DFT results

Within r2SCAN, against HSE06's band edges, a lithium interstitial defect (Li_i) in Zn2TiO4 in Imma is found to have a depth of the donor charge transition level from the CBM of 0.42 eV and a deepest defect level measured from the nearest band edge of 0.42 eV.
Within r2SCAN, against HSE06's band edges, silicon-site antimony (Sb_Si) in Zn2SiO4 phase II is found to have a depth of the donor charge transition level from the CBM of 1.10 eV, an acceptor level above the VBM of 3.80 eV and a deepest defect level measured from the nearest band edge of 1.10 eV.
Titanium-site aluminum (Al_Ti) in Ti2ON2 in P1 was studied in r2SCAN, against HSE06's band edges, where its depth of the donor charge transition level from the CBM equals 1.05 eV, its deepest defect level measured from the nearest band edge equals 1.05 eV and its dopant acceptor ionization energy E_A − E_V equals 1.05 eV.
Aluminum-site vanadium in Ag2Al2SeS3 in C2 was studied in r2SCAN, against HSE06's band edges, where its depth of the donor charge transition level from the CBM equals 2.05 eV, its acceptor level above the VBM equals 2.55 eV and its deepest defect level measured from the nearest band edge equals 0.86 eV.
Aluminum-site chromium (Cr_Al) in β-Al2TiO5 in Cmcm was studied in r2SCAN, against HSE06's band edges, where its depth of the donor charge transition level from the CBM equals 2.61 eV and its deepest defect level measured from the nearest band edge equals 2.14 eV.
A gallium interstitial defect (Ga_i) in Cu2ZnSnSe2S2 in Fmm2 was studied in r2SCAN, against HSE06's band edges, where its depth of the donor charge transition level from the CBM equals 0.01 eV, its acceptor level above the VBM equals 0.82 eV and its deepest defect level measured from the nearest band edge equals 0.18 eV.
Titanium-site scandium (Sc_Ti) in n = 3 Ruddlesden–Popper Sr4Ti3O10 was studied in r2SCAN, against HSE06's band edges, where its depth of the donor charge transition level from the CBM equals 3.10 eV, its acceptor level above the VBM equals 0.43 eV, its deepest defect level measured from the nearest band edge equals 0.43 eV, its defect luminescence band maximum equals 1.86 eV and its classical energy barrier to non-radiative capture at the defect equals 0.80 eV.
A zinc interstitial defect (Zn_i) in Sr2PtTiO6 in I4/m was studied in r2SCAN, against HSE06's band edges, where its depth of the donor charge transition level from the CBM equals 0.24 eV and its deepest defect level measured from the nearest band edge equals 0.24 eV.
Within r2SCAN, against HSE06's band edges, a calcium interstitial defect (Ca_i) in tetragonal CdP2 is found to have a depth of the donor charge transition level from the CBM of 0.51 eV and a deepest defect level measured from the nearest band edge of 0.51 eV.
Oxygen-site germanium (Ge_O) in moganite (SiO2) was studied in r2SCAN, against HSE06's band edges, where its depth of the donor charge transition level from the CBM equals 4.27 eV, its acceptor level above the VBM equals 5.47 eV, its deepest defect level measured from the nearest band edge equals 3.50 eV, its defect luminescence band maximum equals 2.77 eV and its classical energy barrier to non-radiative capture at the defect equals 1.27 eV.
Within r2SCAN+rVV10, against HSE06's band edges, interstitial Fe in AgMg2InSe4 in Cm is found to have a depth of the donor charge transition level from the CBM of 0.04 eV and a deepest defect level measured from the nearest band edge of 0.57 eV.
A potassium interstitial defect (K_i) in orthorhombic BiNbO4 was studied in r2SCAN, against HSE06's band edges, where its depth of the donor charge transition level from the CBM equals 0.79 eV, its deepest defect level measured from the nearest band edge equals 0.79 eV and its acceptor level above the VBM equals 3.57 eV.
Interstitial Si in GeSiO4 in P3121 was studied in r2SCAN, against HSE06's band edges, where its depth of the donor charge transition level from the CBM equals 2.41 eV and its deepest defect level measured from the nearest band edge equals 2.49 eV.
Within r2SCAN, against HSE06's band edges, a silver interstitial defect (Ag_i) in Zr5Ti7O24 in Pc is found to have a depth of the donor charge transition level from the CBM of 0.64 eV, an acceptor level above the VBM of 4.20 eV and a deepest defect level measured from the nearest band edge of 2.04 eV.
Within r2SCAN, against HSE06's band edges, interstitial Na in La4Bi2O9 in P1 is found to have a depth of the donor charge transition level from the CBM of 1.37 eV, a deepest defect level measured from the nearest band edge of 1.37 eV and an acceptor level above the VBM of 2.24 eV.
Within r2SCAN, against HSE06's band edges, a sulfur interstitial defect (S_i) in ZnBeSi2N4 in I-4 is found to have a depth of the donor charge transition level from the CBM of 2.49 eV and a deepest defect level measured from the nearest band edge of 2.29 eV.
Within r2SCAN, against HSE06's band edges, magnesium-site copper (Cu_Mg) in Mg2GeS4 in Pnma is found to have a depth of the donor charge transition level from the CBM of 2.65 eV, an acceptor level above the VBM of 1.85 eV and a deepest defect level measured from the nearest band edge of 1.64 eV.
Tin-site iron (Fe_Sn) in Ti3SnO8 in Immm was studied in r2SCAN, against HSE06's band edges, where its depth of the donor charge transition level from the CBM equals 2.34 eV, its acceptor level above the VBM equals 1.19 eV and its deepest defect level measured from the nearest band edge equals 1.19 eV.
A gallium interstitial defect (Ga_i) in K2NiF4-type Ca2SiO4 in I4/mmm was studied in r2SCAN, against HSE06's band edges, where its depth of the donor charge transition level from the CBM equals 1.83 eV, its acceptor level above the VBM equals 4.29 eV and its deepest defect level measured from the nearest band edge equals 2.87 eV.
Cadmium-site thallium (Tl_Cd) in CdBe4Te5 in I-4m2 was studied in r2SCAN+rVV10, against HSE06's band edges, where its depth of the donor charge transition level from the CBM equals 1.49 eV, its acceptor level above the VBM equals 1.34 eV and its deepest defect level measured from the nearest band edge equals 1.13 eV.
Within r2SCAN, against HSE06's band edges, interstitial Na in Ba3Sc4O9 in R-3m (remark: with a trapped carrier that spread in a larger cell) is found to have a depth of the donor charge transition level from the CBM of 0.48 eV and a deepest defect level measured from the nearest band edge of 0.48 eV.
Within r2SCAN, against HSE06's band edges, a hydrogen interstitial defect (H_i) in Li2Sr2HfSe5 in C2/m is found to have a depth of the donor charge transition level from the CBM of 0.28 eV, a deepest defect level measured from the nearest band edge of 0.28 eV, an acceptor level above the VBM of 1.21 eV and a H⁺ interstitial formation energy at the valence band edge of 0.31 eV.
Within r2SCAN+rVV10, against HSE06's band edges, a phosphorus interstitial defect (P_i) in HgCdTe2 in P-4m2 is found to have a depth of the donor charge transition level from the CBM of 0.27 eV and a deepest defect level measured from the nearest band edge of 0.34 eV.
Within r2SCAN+rVV10, against HSE06's band edges, a zinc interstitial defect (Zn_i) in Bi3AsTe6 in R3m is found to have a depth of the donor charge transition level from the CBM of 0.23 eV and a deepest defect level measured from the nearest band edge of 0.23 eV.